DFT-HSE06 gives a (100) film of LaAg4Al2 (about 10 Å thick (on the ordered crystal's own axes)) (remark: doubtful) a density of states within about 0.2 eV of the Fermi level of 0.410 states/eV per atom. r2SCAN+SOC gives a (010) slab of orthorhombic Pd8Ga2Ge (space group Immm) (10.5 Å film) a density of states within about 0.2 eV of the Fermi level of 0.397 states/eV per atom. r2SCAN+rVV10 gives a (110) slab of tetragonal FeRh5Ga4 (space group P4/mmm) (4.2 Å film) a density of states within about 0.2 eV of the Fermi level of 0.582 states/eV per atom and a largest spin moment on one atom of 3.458 μB. mBEEF predicts that monoclinic Y2Al3Si2 (space group C2/m) has a density of states within about 0.2 eV of the Fermi level of 0.271 states/eV per atom. DFT (LDA) predicts that a (11-20) slab of rhombohedral Hf2ZrNbN4 (space group R-3m) (7.9 Å film) has a density of states within about 0.2 eV of the Fermi level of 0.489 states/eV per atom. v2-sregTM predicts that a (001) slab of orthorhombic IrAl3 (space group Cmcm) (12.7 Å film) has a density of states within about 0.2 eV of the Fermi level of 0.394 states/eV per atom. DFT-r2SCAN predicts that cubic LiBa2RuO6 (space group Fm-3m) has a density of states within about 0.2 eV of the Fermi level of 0.441 states/eV per atom, a spin polarisation near the Fermi level of 90.37 % and a largest spin moment on one atom of 0.607 μB. DFT-HSE06 gives hexagonal LuAuIn (space group P-62m) a density of states within about 0.2 eV of the Fermi level of 0.222 states/eV per atom. DFT-r2SCAN predicts that a (001) slab of tetragonal AuAl (space group P4/nmm) (15.8 Å film) has a density of states within about 0.2 eV of the Fermi level of 0.227 states/eV per atom. DFT-HSE06 predicts that a (10-10) slab of hexagonal MnCu4In (space group P6_3mc) (4.2 Å film) has a density of states within about 0.2 eV of the Fermi level of 0.388 states/eV per atom and a spin polarisation near the Fermi level of -3.89 %. BEEF-vdW predicts that tetragonal Ta2Ru (space group P4/mmm) has a density of states within about 0.2 eV of the Fermi level of 0.872 states/eV per atom. DFT-r2SCAN gives a (11-20)-oriented slab of ZrTa2WC4 (about 8 Å thick, with V for the outermost Ta) a density of states within about 0.2 eV of the Fermi level of 0.363 states/eV per atom. DFT-PBEsol gives a (110) slab of orthorhombic Co2Si (dicobalt silicide) (space group Pnma) (5.8 Å film) a density of states within about 0.2 eV of the Fermi level of 1.115 states/eV per atom, a spin polarisation near the Fermi level of -40.83 % and a largest spin moment on one atom of 1.072 μB. DFT-PBEsol gives a (101)-oriented slab of Fe2Co2Pd (about 11 Å thick (on the ordered crystal's own axes), with Pt for the outermost Co) (remark: doubtful: the cells may differ in a second way, such as a distortion that only some of them made, so their differences needn't come from the stated change) a density of states within about 0.2 eV of the Fermi level of 0.764 states/eV per atom and a spin polarisation near the Fermi level of -48.22 %. r2SCAN-L predicts that rhombohedral Rh3Cu (space group R-3m) has a density of states within about 0.2 eV of the Fermi level of 1.175 states/eV per atom and a mean Fermi velocity of 4.222 10⁵ m/s. DFT-PBEsol gives a (110) slab of monoclinic Ag4SbSe4 (space group C2/m) (11.0 Å film) a density of states within about 0.2 eV of the Fermi level of 0.314 states/eV per atom.